Computed values

PBEsol run on monoclinic Sn3ZnPb4Se4Te4 in C2/m, monoclinic (remark: doubtful: the cell and its end members may not have kept one structure) finished: energy of mixing from PbSnSeTe and PbZnSeTe in the P2/m structure = 23.38 meV/atom